Calculations on the reaction NH2* + BuSH → SBu* + NH3 (BuSH = butanethiol) on a-Si2N2O (NH2: 1.7 nm⁻², OH: 3.4 nm⁻², NH: 3.4 nm⁻²) (cell footprint 1.18 nm², gas pressure set to 10 Pa) with transition-state theory on optB88-vdW//r²SCAN+rVV10 (remark: r2SCAN+rVV10 missed its lab check on sticking probabilities; its edge-sharing tetrahedra may be unusually reactive; one patch of a glass that a learned potential made; the slab has a lower form) yield a log10(r_net / s⁻¹) per site at 150 °C, competing reactions neglected of -6.5, a log10(r_net / s⁻¹) per site at 250 °C, competing reactions neglected of -5.5, a log10(r_net / s⁻¹) per site at 350 °C, competing reactions neglected of -4.8 and a log10(r_net / s⁻¹) per site at 450 °C, competing reactions neglected of -4.3.
Calculations on the reaction H2* → 2 H* on Al-terminated θ-CuAl2(001) precovered with 2.7 (Cp) per nm² (lateral cell area: 1.83 nm²) with r²SCAN+rVV10//rev-vdW-DF2 (remark: the same calculation in rev-vdW-DF2 missed its lab check on clean surfaces' barriers; the clean surface's cell may differ in width) yield an E_TS(covered) − E_TS(clean), both relative to the gas phase of 0.31 eV.
With ωB97M-V with measured sublimation enthalpies, we obtain for the reaction Ru(MeCp)2(g) + 5 H2(g) → Ru(s) + 6 C2H4(g) (remark: this method missed its lab check) a 298 K reaction enthalpy of 1.31 eV.
With RPBE on rescaled rev-vdW-DF2 geometries, we obtain for P/Al3Ta(110) (Al-terminated surface) (P areal density 1.4 nm⁻², minimum-energy site) (remark: the same calculation in rev-vdW-DF2 missed its lab check on pure metals) a P chemisorption energy (gas ref. PH3 − 3/2 H2, exothermic negative) of -0.58 eV.
Calculations on the vapor-phase oxidative addition (OA) step MoI4 + NH3 → MoH(NH2)I4 with ωB97X-D3(BJ) yield a Hirshfeld charge at the Mo center of the product of 0.46 e.
Calculations on MoCl5 adsorbed on a full inhibitor layer of butylphosphonic acid (bound by BuPO3H2 + OH* → PC4H10O3* + H2O; 5.6 per nm²), less one molecule per cell, on Cu2O(100) with 5.6×10¹⁴ cm⁻² bridging OH (copper native oxide model) (slab cell with a surface area of 1.43 nm²) with transition-state theory on HSE06-D3(BJ)//r²SCAN+rVV10 (remark: not checked against measurements; its electronic state is in doubt; the adsorbed precursor is ionized, so this holds only at about one per cell; the reference layer relaxed to a lower form; with estimated vibrations) yield an activation energy for molecular desorption from the Arrhenius equation at 400 °C of 0.80 eV, a log10 of the molecular desorption rate constant in s⁻¹ at 250 °C of 8.6, a log10 of the molecular desorption rate constant in s⁻¹ at 400 °C of 10.4 and a log10 of the molecular desorption rate constant in s⁻¹ at 550 °C of 11.4.
With TASK, we obtain for titanium on the hafnium site near the interface of a-HfO2 on a-SiO2 (within a-HfO2, 0.4 Å beyond interface 2, first shell of 7 O) (remark: one site in one model; a metastable level in HSE06; includes a wider rearrangement of the stack; not converged with the cell's size; the same calculation in HSE06 missed its lab check) a defect level (-2/-3) above E_V of a-HfO2 of 4.14 eV.
With PBEsol ΔSCF on r²SCAN+rVV10 geometries, we obtain for a C atom (bonded to H, 2 C and Co; one of 6 alike) of intact adsorbed CoCp2 on bare RuAl(110) (coverage 1.00 per nm²) (remark: its lab check passed, but had no case like this; partly dissociated, with a bond stretched by over 18%; at best metastable, as a reacted form is lower) a C 1s core-level binding energy relative to E_F (calibrated against one experimental peak) of 284.49 eV.